Computed values

DFT-PBEsol run on cubic Ir (Fm-3m, cubic), I randomly substituted for Ir, concentration of 5.8 per 100 host sites finished: typical distance from I to the nearest I = 3.54 Å, typical distance from I to the nearest Ir = 2.69 Å, typical distance from Ir to the nearest Ir = 2.68 Å